Relaxed structures from a DFT study of these cases:
- a Si dangling bond (backed by two Si and one O) with As in place of the Si near the interface of Al2O3 on Si(001)
- a Si dangling bond (backed by two Si and one O) near the interface of Al2O3 on Si(001)

They can include metastable forms and reference structures, such as a clean host or a free molecule. Learned potentials proposed many of the starting structures, and made any amorphous part.

A periodic cell (Al54AsH3O93Si103, charge -1, net moment 1 μB), relaxed in r2SCAN:
254
Lattice="10.8885 0 0 0 10.8885 0 0.0498 0.3116 31.9149" pbc="T T T"
O 4.066 7.06 0.134
Si 0.206 5.477 0.337
Si 8.42 2.589 0.529
Si 5.128 5.871 0.533
Si 6.044 10.421 0.493
As 3.226 2.467 0.609
Si 7.774 8.748 0.625
Si 10.767 0.445 0.666
Si 3.079 8.253 0.687
Si 6.917 1.337 1.824
Si 9.686 4.183 1.777
Si 6.849 6.941 1.821
Si 1.392 6.985 1.766
Si 4.107 4.221 1.914
Si 9.543 9.691 1.862
Si 1.527 1.538 1.962
Si 4.352 9.664 1.988
Si 5.576 2.829 3.148
Si 8.289 5.562 3.109
Si 2.706 5.596 3.212
Si 0.074 8.315 3.168
Si 2.88 0.11 3.251
Si 8.251 0.125 3.322
Si 0.077 2.87 3.265
Si 5.582 8.238 3.346
Si 6.935 4.204 4.518
Si 9.599 6.943 4.537
Si 4.204 1.52 4.583
Si 9.632 1.493 4.632
Si 1.42 4.237 4.624
Si 4.134 6.894 4.598
Si 1.457 9.642 4.564
Si 6.919 9.625 4.678
Si 0.114 0.118 5.946
Si 2.814 2.862 5.943
Si 5.54 5.538 5.907
Si 2.797 8.28 5.948
Si 5.533 0.138 5.972
Si 8.257 2.869 5.952
Si 0.06 5.602 5.954
Si 8.283 8.268 5.989
Si 1.454 1.49 7.314
Si 6.899 1.504 7.328
Si 4.181 4.212 7.299
Si 9.604 4.23 7.324
Si 1.439 6.943 7.327
Si 6.879 6.908 7.308
Si 4.151 9.652 7.312
Si 9.644 9.657 7.318
Si 2.794 0.118 8.682
Si 8.274 0.13 8.674
Si 0.075 2.849 8.674
Si 5.521 2.866 8.674
Si 2.822 5.572 8.664
Si 8.241 5.574 8.69
Si 0.094 8.312 8.69
Si 5.521 8.288 8.668
Si 4.158 1.492 10.013
Si 1.444 4.217 10.017
Si 9.6 6.969 10.03
Si 6.9 9.654 10.022
Si 9.606 1.494 10.072
Si 6.882 4.215 10.051
Si 4.171 6.927 10.053
Si 1.43 9.663 10.076
Si 5.553 0.163 11.352
Si 2.783 2.831 11.371
Si 8.207 2.843 11.427
Si 0.077 5.601 11.352
Si 5.568 5.596 11.429
Si 2.794 8.282 11.408
Si 8.243 8.306 11.423
Si 0.062 0.127 11.46
Si 4.194 4.163 12.686
Si 9.569 4.281 12.694
Si 4.211 9.678 12.668
Si 1.433 1.509 12.796
Si 6.855 1.472 12.829
Si 1.41 6.923 12.769
Si 6.931 6.955 12.844
Si 9.546 9.673 12.839
Si 10.864 2.928 14.046
Si 2.848 5.506 13.998
Si 5.553 8.411 14.098
Si 2.881 10.988 14.057
Si 5.475 2.85 14.171
Si 8.298 5.559 14.217
Si 10.904 8.269 14.152
Si 8.169 11.023 14.271
Si 4.172 6.96 15.256
Si 1.458 4.184 15.351
Si 1.458 9.67 15.359
Si 9.512 1.649 15.516
Si 6.858 4.184 15.54
Si 4.108 1.474 15.57
Si 9.612 6.943 15.668
Si 6.774 9.684 15.721
Si 0.472 0.596 16.408
Si 2.159 2.287 16.582
Si 5.709 5.891 16.645
Si 2.692 8.134 16.607
Si 0.53 5.806 16.733
Si 7.986 8.099 17.019
Si 5.59 0.437 17.116
Si 7.975 2.714 17.062
O 1.588 7.013 17.137
O 6.868 6.901 17.277
O 6.967 1.383 17.523
H 0.148 0.304 17.833
H 4.927 5.335 17.765
O 3.607 8.713 17.792
O 2.166 2.368 18.242
O 0.428 5.041 18.171
O 8.537 8.754 18.378
O 8.331 3.334 18.486
O 5.174 0.396 18.75
Al 1.597 0.866 19.292
Al 0.989 3.647 19.27
O 1.498 10.041 19.273
Al 7.011 0.879 19.439
Al 3.738 8.259 19.455
O 8.77 0.599 19.609
O 5.437 7.605 19.606
O 0.317 2.049 19.698
O 2.428 4.672 19.652
O 5.338 4.725 19.832
Al 1.133 6.068 19.751
O 7.911 5.585 19.879
Al 8.643 9.605 19.934
O 2.243 7.482 19.989
Al 6.246 6.133 20.068
O 10.682 7.24 20.081
Al 7.689 3.756 20.178
O 6.589 2.314 20.319
O 6.908 10.135 20.295
Al 4.4 0.225 20.448
Al 0.854 8.798 20.358
O 2.855 1.068 20.536
O 0.128 4.741 20.515
Al 3.854 4.435 20.615
Al 9.818 1.565 20.656
Al 9.154 6.567 20.73
O 4.275 9.408 20.691
O 10.169 9.643 20.8
Al 6.016 8.707 20.971
O 8.101 8.077 21.085
O 9.09 3.102 21.199
O 4.107 3.029 21.656
O 6.118 6.618 21.802
O 5.262 0.733 21.911
Al 2.69 1.995 22.05
O 3.413 5.522 22.03
O 10.579 0.91 22.078
Al 5.843 2.516 22.092
O 6.942 4.058 22.063
O 1.362 9.217 22.118
O 1.473 3.284 22.231
Al 10.523 4.374 22.17
O 9.102 5.647 22.271
Al 10.602 10.01 22.53
O 6.209 9.14 22.727
Al 4.672 6.468 22.777
O 7.386 1.669 22.915
Al 8.198 8.42 22.888
Al 6.682 10.934 22.902
Al 8.339 3.127 23.003
Al 2.188 4.691 23.018
O 0.73 5.639 23.062
Al 7.231 5.565 23.128
O 9.989 8.291 23.182
O 8.355 10.2 23.222
O 2.054 1.002 23.334
O 3.975 7.957 23.254
Al 2.421 8.755 23.406
O 10.084 3.132 23.5
Al 0.309 1.688 23.646
O 5.342 2.769 23.98
O 5.491 5.558 24.001
Al 10.889 6.989 23.977
O 7.634 7.152 23.979
O 7.957 4.345 24.343
Al 4.966 9.207 24.251
O 10.683 10.815 24.273
O 2.981 4.064 24.43
O 5.784 10.834 24.502
O 1.457 7.859 24.594
O 3.224 9.839 24.587
Al 4.737 4.216 24.757
Al 9.06 10.496 24.845
Al 2.198 0.442 25.081
Al 5.123 1.44 25.081
O 1.007 1.988 25.397
O 10.223 6.16 25.371
O 3.48 1.554 25.587
Al 8.836 5.095 25.638
O 5.625 8.283 25.632
Al 7.331 7.703 25.668
O 8.499 9.065 25.695
Al 2.28 3.14 25.906
O 8.502 0.643 26.173
Al 1.924 8.394 26.258
O 1.47 10.196 26.43
O 4.486 4.43 26.521
O 1.776 4.921 26.484
O 7.674 6.127 26.472
O 5.868 2.057 26.58
O 3.384 7.406 26.831
O 9.843 4.285 26.884
Al 0.264 5.72 26.949
Al 7.345 1.416 27.213
Al 3.254 5.641 27.155
O 0.687 7.526 27.18
Al 5.099 8.123 27.42
Al 8.189 9.786 27.362
O 2.846 2.824 27.613
O 7.167 8.336 27.633
Al 4.694 2.892 27.686
Al 0.435 10.926 27.72
O 9.924 9.797 27.92
Al 9.682 3.044 28.075
O 7.971 2.675 28.226
Al 7.531 6.651 28.194
O 7.032 10.919 28.23
O 5.613 6.6 28.327
O 10.61 1.567 28.377
O 4.634 9.468 28.366
Al 10.58 8.196 28.486
O 9.289 7.052 28.627
O 0.445 5.432 28.776
O 4.452 1.401 28.86
Al 2.711 1.695 28.941
O 1.826 11.056 28.905
O 5.573 3.815 28.958
O 3.233 5.306 28.968
Al 5.421 10.782 29.126
O 7.916 5.244 29.266
Al 4.955 5.419 29.435
Al 7.237 3.667 29.545
Al 9.696 5.548 29.649
O 9.951 3.6 29.746
Al 1.72 4.66 29.739
O 0.611 8.665 29.819
O 1.671 2.811 29.927
Al 10.903 2.123 30.183
Al 1.491 10 30.316
O 5.744 10.866 30.844
O 0.486 0.463 31.032
O 5.559 5.53 31.034
O 7.561 3.172 31.155
O 9.974 6.226 31.232
H 8.236 8.701 31.151
O 1.458 5.082 31.411
O 2.692 9.592 31.444
O 9.831 1.975 31.878

A periodic cell (Al54AsH3O93Si103), relaxed in r2SCAN:
254
Lattice="10.8885 0 0 0 10.8885 0 0.0498 0.3116 31.9149" pbc="T T T"
O 4.079 7.117 0.085
Si 0.285 5.347 0.448
Si 8.4 2.58 0.513
As 2.82 3.024 0.475
Si 5.137 5.938 0.523
Si 6.046 10.432 0.474
Si 10.737 0.453 0.645
Si 7.781 8.777 0.612
Si 3.085 8.289 0.668
Si 6.895 1.351 1.816
Si 9.643 4.16 1.813
Si 1.427 6.987 1.764
Si 6.846 6.991 1.82
Si 1.45 1.631 1.927
Si 9.532 9.715 1.866
Si 4.088 4.37 1.964
Si 4.347 9.698 1.974
Si 5.528 2.844 3.116
Si 8.269 5.6 3.107
Si 0.064 8.324 3.142
Si 2.884 0.2 3.186
Si 8.232 0.15 3.326
Si 0.034 2.889 3.319
Si 2.705 5.678 3.297
Si 5.572 8.283 3.35
Si 6.889 4.242 4.491
Si 9.589 6.971 4.536
Si 1.443 9.706 4.504
Si 4.18 1.561 4.583
Si 1.401 4.27 4.645
Si 4.133 6.972 4.645
Si 9.589 1.512 4.661
Si 6.906 9.659 4.686
Si 0.098 0.14 5.94
Si 8.21 2.907 5.947
Si 5.525 5.576 5.917
Si 2.775 8.364 5.944
Si 5.515 0.174 5.971
Si 2.796 2.895 5.955
Si 0.039 5.636 5.965
Si 8.272 8.296 5.989
Si 1.436 1.514 7.314
Si 6.873 1.539 7.333
Si 4.166 4.245 7.304
Si 9.574 4.261 7.321
Si 6.872 6.937 7.314
Si 1.424 6.994 7.317
Si 4.135 9.7 7.324
Si 9.634 9.681 7.319
Si 2.777 0.155 8.694
Si 8.26 0.16 8.668
Si 0.052 2.876 8.666
Si 5.502 2.898 8.683
Si 2.805 5.614 8.656
Si 8.226 5.603 8.699
Si 0.079 8.342 8.697
Si 5.506 8.319 8.666
Si 4.143 1.524 10.023
Si 1.427 4.248 10.007
Si 9.589 6.994 10.036
Si 6.889 9.681 10.021
Si 9.592 1.519 10.072
Si 6.869 4.241 10.057
Si 4.158 6.955 10.053
Si 1.417 9.69 10.082
Si 5.542 0.187 11.353
Si 2.765 2.863 11.371
Si 8.195 2.865 11.43
Si 0.065 5.624 11.355
Si 5.554 5.622 11.431
Si 2.782 8.306 11.411
Si 8.231 8.331 11.425
Si 0.048 0.152 11.463
Si 4.183 4.185 12.688
Si 9.559 4.3 12.697
Si 4.202 9.699 12.668
Si 1.422 1.532 12.797
Si 6.846 1.492 12.832
Si 1.4 6.942 12.771
Si 6.921 6.976 12.845
Si 9.538 9.692 12.842
Si 10.855 2.946 14.049
Si 2.838 5.526 14.001
Si 5.544 8.43 14.098
Si 2.872 11.007 14.056
Si 5.465 2.868 14.172
Si 8.287 5.575 14.221
Si 10.895 8.285 14.157
Si 8.16 0.151 14.272
Si 4.167 6.976 15.256
Si 1.454 4.197 15.354
Si 1.455 9.684 15.361
Si 9.507 1.662 15.516
Si 6.849 4.196 15.545
Si 4.106 1.485 15.571
Si 9.609 6.953 15.672
Si 6.771 9.694 15.72
Si 0.467 0.607 16.408
Si 2.156 2.294 16.58
Si 5.7 5.904 16.648
Si 2.69 8.145 16.612
Si 0.529 5.815 16.74
Si 7.982 8.105 17.02
Si 5.591 0.441 17.115
Si 7.971 2.719 17.063
O 1.582 7.028 17.135
O 6.863 6.91 17.277
O 6.967 1.386 17.521
H 0.142 0.315 17.833
H 4.91 5.357 17.767
O 3.612 8.713 17.797
O 2.168 2.366 18.24
O 0.44 5.044 18.176
O 8.533 8.757 18.38
O 8.333 3.33 18.489
O 5.185 0.384 18.75
Al 1.603 0.857 19.288
Al 0.999 3.637 19.268
O 1.496 10.033 19.269
Al 7.018 0.87 19.438
Al 3.746 8.249 19.457
O 8.777 0.59 19.608
O 5.443 7.593 19.612
O 0.326 2.041 19.701
O 2.439 4.66 19.655
O 5.354 4.709 19.832
Al 1.142 6.056 19.758
O 7.92 5.575 19.882
Al 8.649 9.6 19.939
O 2.25 7.472 19.99
Al 6.256 6.122 20.068
O 10.69 7.227 20.086
Al 7.691 3.746 20.18
O 6.595 2.3 20.324
O 6.915 10.131 20.312
Al 4.411 0.211 20.448
Al 0.86 8.787 20.354
O 2.865 1.054 20.529
O 0.143 4.725 20.522
Al 3.867 4.42 20.611
Al 9.826 1.555 20.654
Al 9.161 6.559 20.73
O 4.282 9.395 20.697
O 10.175 9.63 20.803
Al 6.023 8.695 20.974
O 8.106 8.066 21.086
O 9.096 3.091 21.203
O 4.114 3.016 21.656
O 6.13 6.599 21.807
O 5.261 0.719 21.92
Al 2.704 1.973 22.046
O 3.422 5.502 22.032
O 10.588 0.898 22.077
Al 5.85 2.5 22.091
O 6.949 4.042 22.069
O 1.374 9.201 22.119
Al 10.522 4.361 22.169
O 1.477 3.251 22.253
O 9.109 5.639 22.274
Al 10.618 9.998 22.528
O 6.217 9.121 22.735
Al 4.682 6.448 22.777
O 7.39 1.653 22.921
Al 8.208 8.405 22.887
Al 6.688 10.917 22.9
Al 8.344 3.109 23.004
Al 2.197 4.668 23.017
O 0.738 5.617 23.063
Al 7.241 5.551 23.125
O 9.999 8.28 23.187
O 8.361 10.184 23.226
O 2.071 0.978 23.333
O 3.99 7.936 23.263
Al 2.436 8.735 23.401
O 10.087 3.121 23.506
Al 0.325 1.684 23.631
O 5.344 2.751 23.984
O 5.502 5.546 24.009
Al 10.903 6.973 23.967
O 7.65 7.135 23.983
O 7.966 4.331 24.348
Al 4.982 9.184 24.256
O 10.698 10.801 24.273
O 2.993 4.05 24.435
O 5.793 10.813 24.508
O 1.474 7.833 24.592
O 3.236 9.812 24.598
Al 4.75 4.201 24.756
Al 9.076 10.475 24.839
Al 2.202 0.416 25.068
Al 5.121 1.417 25.074
O 1.012 1.97 25.397
O 10.245 6.153 25.374
O 3.481 1.53 25.599
Al 8.856 5.089 25.627
O 5.648 8.268 25.65
Al 7.35 7.681 25.666
O 8.511 9.047 25.705
Al 2.291 3.117 25.894
O 8.534 0.619 26.183
Al 1.949 8.367 26.248
O 1.475 10.164 26.414
O 4.503 4.406 26.529
O 1.798 4.901 26.49
O 7.699 6.111 26.482
O 5.869 2.029 26.576
O 3.407 7.379 26.841
O 9.863 4.285 26.887
Al 0.289 5.704 26.942
Al 7.349 1.386 27.191
Al 3.276 5.618 27.156
O 0.724 7.498 27.2
Al 5.119 8.094 27.427
Al 8.208 9.761 27.366
O 2.846 2.814 27.618
Al 4.702 2.871 27.679
O 7.199 8.311 27.666
Al 0.426 10.888 27.675
O 9.94 9.752 27.937
Al 9.686 3.003 28.023
O 7.976 2.658 28.193
Al 7.562 6.625 28.202
O 7.044 10.899 28.226
O 10.598 1.523 28.336
O 5.635 6.569 28.335
O 4.647 9.431 28.383
Al 10.609 8.159 28.501
O 9.338 6.99 28.639
O 4.449 1.365 28.84
O 0.504 5.37 28.793
Al 2.71 1.624 28.888
O 1.801 11.004 28.886
O 5.586 3.783 28.965
O 3.255 5.265 28.992
Al 5.434 10.759 29.111
O 7.936 5.224 29.296
Al 4.984 5.39 29.442
Al 7.258 3.638 29.519
Al 9.741 5.477 29.627
O 9.954 3.548 29.706
Al 1.76 4.542 29.69
O 1.655 2.723 29.892
O 0.609 8.602 29.867
Al 10.873 2.054 30.127
Al 1.461 9.972 30.307
O 5.74 10.885 30.832
O 0.442 0.435 31.014
O 7.548 3.162 31.141
O 5.545 5.522 31.057
H 8.246 8.71 31.144
O 10.22 6.081 31.195
O 2.671 9.643 31.454
O 1.592 4.74 31.563
O 9.795 1.965 31.854

A periodic cell (Al54AsH3O93Si103), relaxed in r2SCAN:
254
Lattice="10.8885 0 0 0 10.8885 0 0.0498 0.3116 31.9149" pbc="T T T"
O 4.034 7.085 0.109
Si 8.371 2.577 0.543
As 2.727 3.006 0.512
Si 0.265 5.265 0.506
Si 5.095 5.904 0.531
Si 6.003 10.427 0.484
Si 7.733 8.758 0.632
Si 10.71 0.447 0.684
Si 3.04 8.247 0.711
Si 6.863 1.334 1.832
Si 1.377 6.951 1.794
Si 6.797 6.968 1.838
Si 9.572 4.165 1.862
Si 9.494 9.697 1.878
Si 1.428 1.589 1.984
Si 4.064 4.323 1.978
Si 4.309 9.679 1.991
Si 5.505 2.833 3.14
Si 2.843 0.162 3.226
Si 8.209 5.589 3.151
Si 0.031 8.308 3.163
Si 8.201 0.134 3.343
Si 10.881 2.871 3.335
Si 2.688 5.653 3.307
Si 5.537 8.269 3.369
Si 6.851 4.218 4.53
Si 1.411 9.675 4.539
Si 4.154 1.537 4.6
Si 9.555 6.957 4.558
Si 9.557 1.497 4.682
Si 1.375 4.25 4.654
Si 4.101 6.952 4.663
Si 6.877 9.641 4.704
Si 5.489 5.56 5.942
Si 0.068 0.124 5.96
Si 5.488 0.157 5.99
Si 2.768 2.874 5.968
Si 8.183 2.89 5.974
Si 0.014 5.618 5.977
Si 2.745 8.337 5.971
Si 8.243 8.282 6.011
Si 1.409 1.497 7.331
Si 4.132 4.227 7.323
Si 9.551 4.244 7.338
Si 6.844 6.92 7.333
Si 1.396 6.97 7.339
Si 4.108 9.681 7.34
Si 9.605 9.666 7.34
Si 6.846 1.52 7.354
Si 2.752 0.138 8.709
Si 8.234 0.145 8.688
Si 0.029 2.861 8.683
Si 5.475 2.883 8.699
Si 2.776 5.593 8.678
Si 8.203 5.588 8.714
Si 0.054 8.325 8.713
Si 5.48 8.303 8.683
Si 4.118 1.508 10.037
Si 1.4 4.23 10.026
Si 6.864 9.665 10.036
Si 9.569 1.504 10.087
Si 6.846 4.226 10.071
Si 4.134 6.938 10.067
Si 9.565 6.979 10.051
Si 1.394 9.674 10.096
Si 5.52 0.174 11.365
Si 2.741 2.847 11.384
Si 8.175 2.853 11.443
Si 0.042 5.611 11.37
Si 5.533 5.608 11.443
Si 2.76 8.29 11.423
Si 8.208 8.318 11.438
Si 0.027 0.138 11.477
Si 4.158 4.173 12.696
Si 9.539 4.288 12.712
Si 4.182 9.684 12.676
Si 1.401 1.518 12.81
Si 6.828 1.478 12.841
Si 1.378 6.929 12.785
Si 6.901 6.963 12.857
Si 9.517 9.678 12.855
Si 2.819 5.515 14.012
Si 10.84 2.938 14.063
Si 5.526 8.418 14.107
Si 2.852 10.988 14.063
Si 5.445 2.857 14.17
Si 8.27 5.567 14.232
Si 10.873 8.271 14.171
Si 8.147 0.142 14.283
Si 4.145 6.969 15.265
Si 1.439 4.188 15.37
Si 1.432 9.672 15.372
Si 9.495 1.655 15.529
Si 6.822 4.19 15.541
Si 4.096 1.468 15.565
Si 9.592 6.938 15.692
Si 6.761 9.678 15.726
Si 0.455 0.601 16.423
Si 2.156 2.281 16.579
Si 2.669 8.137 16.622
Si 5.681 5.898 16.651
Si 0.515 5.803 16.763
Si 7.966 8.093 17.037
Si 5.585 0.427 17.105
Si 7.948 2.725 17.05
O 1.569 7.016 17.169
O 6.845 6.896 17.3
O 6.959 1.379 17.519
H 4.882 5.355 17.767
O 3.596 8.721 17.796
H 0.143 0.31 17.851
O 2.199 2.354 18.242
O 0.429 5.035 18.208
O 8.514 8.748 18.404
O 8.283 3.349 18.478
O 5.185 0.372 18.743
Al 1.615 0.853 19.291
Al 1.064 3.629 19.253
O 1.51 10.028 19.28
Al 7.021 0.884 19.418
Al 3.742 8.269 19.455
O 8.783 0.61 19.606
O 2.508 4.672 19.591
O 5.444 7.624 19.591
O 0.343 2.053 19.682
O 5.431 4.701 19.825
Al 1.171 6.051 19.752
O 7.932 5.618 19.863
Al 8.65 9.634 19.94
Al 6.269 6.163 20.027
O 2.259 7.475 20.003
O 10.701 7.211 20.093
Al 7.632 3.781 20.151
O 6.583 2.296 20.321
O 6.91 10.162 20.324
Al 4.434 0.202 20.431
Al 0.868 8.784 20.357
O 2.891 1.049 20.519
Al 9.833 1.602 20.632
Al 3.915 4.43 20.572
O 0.283 4.684 20.577
Al 9.135 6.631 20.708
O 4.288 9.394 20.713
O 10.181 9.633 20.805
Al 6.032 8.704 20.982
O 8.093 8.109 21.093
O 9.075 3.135 21.165
O 4.14 3.038 21.629
O 6.113 6.632 21.779
O 5.234 0.73 21.932
O 10.625 0.934 22.044
O 3.418 5.502 21.998
Al 2.813 1.917 22.063
Al 5.856 2.501 22.071
O 6.936 4.061 22.056
O 1.391 9.217 22.114
Al 10.453 4.434 22.151
O 9.096 5.69 22.238
O 1.524 3.126 22.37
Al 10.652 10.038 22.518
O 6.229 9.139 22.748
Al 4.662 6.47 22.751
O 7.377 1.671 22.909
Al 8.219 8.446 22.895
Al 6.679 10.932 22.914
Al 8.335 3.121 22.974
Al 2.186 4.65 22.974
O 0.732 5.61 23.06
Al 7.234 5.577 23.101
O 10.009 8.306 23.182
O 2.186 0.906 23.343
O 3.993 7.964 23.269
O 8.366 10.221 23.251
Al 2.44 8.775 23.413
Al 0.432 1.805 23.521
O 10.078 3.17 23.453
O 5.304 2.731 23.969
O 5.498 5.57 23.982
Al 10.916 6.994 23.953
O 7.666 7.149 23.962
O 10.76 10.827 24.246
O 7.96 4.349 24.312
Al 4.995 9.181 24.282
O 3.008 4.117 24.416
O 5.752 10.83 24.511
O 1.477 7.848 24.578
Al 4.764 4.206 24.708
O 3.221 9.77 24.719
Al 9.145 10.49 24.839
Al 2.167 0.453 25.096
Al 5.089 1.426 25.096
O 1.052 2.061 25.306
O 10.257 6.164 25.361
Al 8.88 5.064 25.595
O 3.463 1.584 25.718
Al 7.41 7.679 25.652
O 5.72 8.288 25.651
O 8.561 9.052 25.699
Al 2.32 3.178 25.859
O 8.574 0.617 26.188
Al 2.011 8.44 26.204
O 7.727 6.096 26.449
O 1.449 10.223 26.434
O 4.497 4.35 26.485
O 1.855 4.934 26.51
O 5.892 2.029 26.564
O 9.883 4.226 26.813
O 3.48 7.439 26.763
Al 0.294 5.743 26.913
Al 3.384 5.703 27.062
Al 7.369 1.378 27.177
O 0.811 7.522 27.188
Al 5.193 8.108 27.419
Al 8.238 9.755 27.364
O 2.735 2.916 27.746
Al 4.73 2.869 27.673
O 7.266 8.289 27.681
Al 0.417 10.86 27.738
Al 9.689 2.979 27.995
O 9.947 9.721 27.958
O 7.976 2.652 28.179
Al 7.626 6.588 28.175
O 7.06 10.891 28.212
O 10.622 1.514 28.338
O 5.67 6.547 28.273
O 4.689 9.427 28.377
O 9.45 6.882 28.531
Al 10.652 8.131 28.487
O 0.535 5.223 28.68
O 4.437 1.353 28.761
Al 2.708 1.539 28.935
Al 1.92 4.2 28.945
O 3.323 5.289 28.851
O 1.806 10.934 28.927
O 5.608 3.778 28.952
Al 5.46 10.757 29.111
O 7.97 5.224 29.299
Al 5.01 5.4 29.416
Al 7.29 3.637 29.528
Al 9.826 5.407 29.619
O 9.922 3.513 29.684
O 1.655 2.668 29.899
O 0.568 8.58 29.894
Al 10.855 2.067 30.18
Al 1.412 9.94 30.373
O 5.708 10.919 30.832
O 0.41 0.428 31.038
O 5.528 5.542 31.038
O 7.541 3.154 31.149
O 10.296 6.011 31.172
H 8.197 8.686 31.162
O 2.634 9.612 31.496
O 9.79 1.981 31.881
O 1.509 4.552 31.854
